DFT results

We ran r2SCAN+rVV10 on C₅H₈N₂O₄S (P2₁/c) and found that its shortest H–N bond length is 1.02 Å, its shortest H–O bond length is 1.02 Å, its shortest C–H bond length is 1.08 Å, its shortest C–N bond length is 1.33 Å and its shortest O–S bond length is 1.45 Å.

We ran DFT (r2SCAN) on YCo2GaC (Cmcm) and found that its shortest Co–C bond length is 1.74 Å, its shortest Co–Ga bond length is 2.41 Å and its shortest Y–C bond length is 2.61 Å.

When Au₂AgIn (I4/mmm) is calculated with DFT (r2SCAN), the shortest Au–Ag bond length is 2.91 Å and the shortest Au–In bond length is 2.91 Å.

When CaLa₂Pd₄Al₃ (P-4m2) is calculated with DFT (r2SCAN), the shortest Pd–Al bond length is 2.52 Å, the shortest Ca–Pd bond length is 2.77 Å and the shortest La–Pd bond length is 3.32 Å.

We ran DFT (r2SCAN) on ScHfZr₂N₄ (P2/m) and found that its shortest Hf–N bond length is 2.25 Å, its shortest Sc–N bond length is 2.25 Å and its shortest Zr–N bond length is 2.29 Å.

We ran r2SCAN+U on Ac2FeRhO6 (P21/c) and found that its shortest Fe–O bond length is 2.00 Å, its shortest Rh–O bond length is 2.05 Å and its shortest Ac–O bond length is 2.53 Å.

When Sr₂Ag₂Sn₃ (Cmcm) is calculated with DFT (r2SCAN), the first-neighbor distance r(Sn–Sn) is 2.82 Å, the shortest Ag–Sn bond length is 2.83 Å and the shortest Sr–Sn bond length is 3.41 Å.

We ran r2SCAN+rVV10 on C₆H₂₀BGaO (P-1) and found that its shortest H–C bond length is 1.09 Å, its shortest H–B bond length is 1.20 Å, its shortest C–O bond length is 1.45 Å and its shortest Ga–H bond length is 1.83 Å.